Simulation summary

FeSi-type AlPt, substitutional Ag on the Pt site ($\mathrm{Ag_{Pt}}$), 1/16 substitution by r²SCAN => lattice constant a 4.889 Å, mean distance from the doped site to its 7 nearest neighbours 2.686 Å, change in volume per atom 0.649 %